Simulation summary

A Ga atom (neighbours O at 1.85, 1.94, 1.95, 1.96 and 1.98 Å; nearest metal Ga at 3.09 Å; 4.43 Å from the defect) at an O vacancy (charge +1; the missing O was bonded to 2 Ga and 1 Zn; nearest metals Ga at 1.7 Å, Zn at 2.3 Å, Ga at 3.1 Å, Ga at 3.3 Å and Ga at 3.4 Å) in amorphous Ga-Zn oxide (Ga:Zn = 2:1) was studied in r2SCAN (remark: a learned potential made the glass; it may ionize in a larger cell; this form is never the stable one in HSE06), where its s-orbital spin population in the atom's PAW sphere equals 0.003 electrons, its p spin population ρ_p inside the atom's PAW sphere equals 0.000 electrons and its spin-up minus spin-down d occupation in the atom's PAW sphere equals 0.000 electrons.

A Ga atom (neighbours O at 1.80, 1.84, 1.87 and 1.90 Å; nearest metal In at 3.04 Å; 4.0 Å from the defect) at an O vacancy with one H 2.3 Å away (charge 0; as H on metal; the missing O was bonded to 2 In and 1 Ga; the metals nearest to the vacant site are Ga at 1.6 Å, In at 1.9 Å, In at 3.3 Å, In at 3.4 Å and Ga at 3.6 Å) in a-InGaZnO (In:Ga:Zn = 2:3:1) was studied in HSE06 on r2SCAN geometries (remark: a learned potential made the glass; this form is never the stable one in HSE06), where its s-orbital spin population in the atom's PAW sphere equals 0.002 electrons, its p spin population ρ_p inside the atom's PAW sphere equals 0.002 electrons and its spin-up minus spin-down d occupation in the atom's PAW sphere equals 0.001 electrons.

Within LAK on r2SCAN geometries, an O atom (neighbours Zn at 1.97 Å (which has 4 O), In at 2.22 Å (4 O), In at 2.26 Å (5 O), In at 2.30 Å (5 O); 4.16 Å from the defect) at an O vacancy holding one H (charge 0; as H on metal; the missing O was bonded to 3 In; nearest metals In at 2.0 Å, In at 2.3 Å, Zn at 2.8 Å, In at 2.8 Å and Zn at 3.2 Å) in non-crystalline In-Zn oxide of metal composition In:Zn = 1:1 (remark: a learned potential made the glass; it may ionize in a larger cell; this form is never the stable one in HSE06) is found to have a s-orbital spin population in the atom's PAW sphere of 0.011 electrons and a p spin population ρ_p inside the atom's PAW sphere of 0.070 electrons.

Within LAK on r2SCAN geometries, a Ga atom (neighbours O at 1.84, 1.84 and 1.89 Å; H at 1.60 Å; nearest metal Ga at 3.07 Å; 1.6 Å from the defect) at an O vacancy holding one H (charge 0; as H on metal; the missing O was bonded to 1 In, 1 Ga and 1 Zn; nearest metals Ga at 1.7 Å, Zn at 2.2 Å, In at 2.3 Å, Ga at 2.8 Å and Ga at 3.3 Å) in low-density a-InGaZnO4 model with ρ = 5.53 g·cm⁻³ (remark: a learned potential made the glass; it may ionize in a larger cell; this form is never the stable one in HSE06) is found to have a s-orbital spin population in the atom's PAW sphere of 0.016 electrons, a p spin population ρ_p inside the atom's PAW sphere of 0.021 electrons and a spin-up minus spin-down d occupation in the atom's PAW sphere of 0.002 electrons.

Within LAK on r2SCAN geometries, a Zn atom (neighbours O at 1.92, 1.96, 1.99 and 2.10 Å; nearest metal Zn at 2.77 Å; 4.54 Å from the defect) at an O vacancy with one H 3.4 Å away (charge 0; as H on metal; the missing O was bonded to 1 Ga and 3 Zn; the metals nearest to the vacant site are Ga at 1.6 Å, Zn at 1.9 Å, Zn at 2.4 Å, Zn at 2.5 Å and Zn at 3.3 Å) in amorphous Ga-Zn oxide (Ga:Zn = 1:5) (remark: a learned potential made the glass; the structure isn't a minimum in HSE06; this form is never the stable one in HSE06) is found to have a s-orbital spin population in the atom's PAW sphere of 0.002 electrons, a p spin population ρ_p inside the atom's PAW sphere of 0.003 electrons and a spin-up minus spin-down d occupation in the atom's PAW sphere of 0.003 electrons.

Within r2SCAN, a Ga atom (neighbours O at 1.79, 1.83, 1.87 and 1.89 Å; nearest metal Ga at 3.05 Å; 4.66 Å from the defect) at an O vacancy holding one H (charge 0; as H on metal; the missing O was bonded to 3 Ga; nearest metals Ga at 1.6 Å, Ga at 1.7 Å, Ga at 2.3 Å, Ga at 3.3 Å and Ga at 3.4 Å) in amorphous Ga-Zn oxide (Ga:Zn = 5:1) (remark: a learned potential made the glass; this form is never the stable one in HSE06) is found to have a s-orbital spin population in the atom's PAW sphere of 0.003 electrons, a p spin population ρ_p inside the atom's PAW sphere of 0.002 electrons and a spin-up minus spin-down d occupation in the atom's PAW sphere of 0.000 electrons.

Within r2SCAN, an O atom (neighbours Ga at 1.83 Å (which has 4 O), Ga at 1.84 Å (4 O), In at 2.46 Å (6 O); 2.91 Å from the defect) at an O vacancy (charge +1; the missing O was bonded to 3 Ga; nearest metals Ga at 1.6 Å, Ga at 1.8 Å, Ga at 2.1 Å, In at 3.1 Å and Ga at 3.6 Å) in non-crystalline In-Ga oxide of metal composition In:Ga = 1:2 (remark: a learned potential made the glass; it may ionize in a larger cell; this form is never the stable one in HSE06) is found to have a s-orbital spin population in the atom's PAW sphere of 0.007 electrons and a p spin population ρ_p inside the atom's PAW sphere of 0.052 electrons.

A Zn atom (neighbours O at 1.92, 1.95 and 2.03 Å; nearest metal Ga at 2.56 Å; 2.07 Å from the defect) at an O vacancy with one H 3.7 Å away (charge 0; as H on metal; the missing O was bonded to 3 Ga; the metals nearest to the vacant site are Ga at 1.5 Å, Zn at 2.1 Å, Ga at 2.6 Å, Ga at 3.1 Å and In at 4.0 Å) in a-InGaZnO (In:Ga:Zn = 1:4:1) was studied in LAK on r2SCAN geometries (remark: a learned potential made the glass; this form is never the stable one in HSE06), where its s-orbital spin population in the atom's PAW sphere equals 0.058 electrons, its p spin population ρ_p inside the atom's PAW sphere equals 0.068 electrons and its spin-up minus spin-down d occupation in the atom's PAW sphere equals 0.016 electrons.

An In atom (neighbours O at 2.03, 2.12, 2.20, 2.22 and 2.25 Å; nearest metal Zn at 3.14 Å; 2.03 Å from the defect) at an O vacancy with one H 2.4 Å away (charge 0; as H on metal; the missing O was bonded to 2 In, 1 Ga and 1 Zn; the metals nearest to the vacant site are In at 2.0 Å, In at 2.0 Å, In at 2.6 Å, In at 3.3 Å and Ga at 3.5 Å) in amorphous In-Ga-Zn oxide (In:Ga:Zn = 5:1:3) was studied in LAK on r2SCAN geometries (remark: a learned potential made the glass; the structure isn't a minimum in HSE06; it may ionize in a larger cell; this form is never the stable one in HSE06), where its s-orbital spin population in the atom's PAW sphere equals 0.032 electrons, its p spin population ρ_p inside the atom's PAW sphere equals 0.028 electrons and its spin-up minus spin-down d occupation in the atom's PAW sphere equals 0.009 electrons.

Within LAK on r2SCAN geometries, an In atom (neighbours O at 2.05, 2.11, 2.11, 2.12 and 2.13 Å; nearest metal Zn at 2.94 Å; 5.02 Å from the defect) at an O vacancy with one H 3.4 Å away (charge 0; as H on metal; the missing O was bonded to 2 Ga and 1 Zn; the metals nearest to the vacant site are Ga at 1.3 Å, Ga at 2.0 Å, Zn at 2.6 Å, Zn at 3.1 Å and Zn at 3.4 Å) in amorphous In-Ga-Zn oxide (In:Ga:Zn = 1:1:2) (remark: a learned potential made the glass; this form is never the stable one in HSE06) is found to have a s-orbital spin population in the atom's PAW sphere of 0.003 electrons, a p spin population ρ_p inside the atom's PAW sphere of 0.003 electrons and a spin-up minus spin-down d occupation in the atom's PAW sphere of 0.001 electrons.

Within r2SCAN, an O atom (neighbours Ga at 1.88 Å (which has 4 O), In at 2.11 Å (3 O), In at 2.23 Å (6 O), In at 2.47 Å (6 O); 3.99 Å from the defect) at an O vacancy holding one H (charge 0; as H on metal; the missing O was bonded to 2 In and 2 Ga; nearest metals Ga at 1.9 Å, Ga at 2.1 Å, In at 2.2 Å, In at 2.6 Å and Ga at 3.4 Å) in amorphous In-Ga oxide (In:Ga = 2:1) (remark: a learned potential made the glass; the structure isn't a minimum in HSE06; it may ionize in a larger cell; this form is never the stable one in HSE06) is found to have a s-orbital spin population in the atom's PAW sphere of 0.005 electrons and a p spin population ρ_p inside the atom's PAW sphere of 0.043 electrons.

Within HSE06 on r2SCAN geometries, an O atom (neighbours Zn at 1.88 Å (which has 2 O), Zn at 1.89 Å (4 O), Zn at 1.93 Å (4 O); 3.45 Å from the defect) at an O vacancy holding one H (charge 0; as H on metal; the missing O was bonded to 1 Ga and 3 Zn; nearest metals Ga at 2.0 Å, Zn at 2.0 Å, Zn at 2.5 Å, Zn at 2.5 Å and Zn at 2.8 Å) in non-crystalline Ga-Zn oxide of metal composition Ga:Zn = 1:2 (remark: a learned potential made the glass; this form is never the stable one in HSE06) is found to have a s-orbital spin population in the atom's PAW sphere of 0.013 electrons and a p spin population ρ_p inside the atom's PAW sphere of 0.107 electrons.